Simulation summary

Formula  Space group  System  Functional  Quadrupole coupling eQVzz/h of ¹¹⁵In [MHz]  Net spin on the atom (in its Voronoi cell) [electrons]
bixbyite In2O3  Ia-3  interstitial N, charge +2, spin 1/2, about C1 symmetry, nucleus: In with 6 O at 2.09 to 2.27 Å, 2.6 Å from the atom with the most spin  DD-PBE0 on HSE06 geometries  287  0.004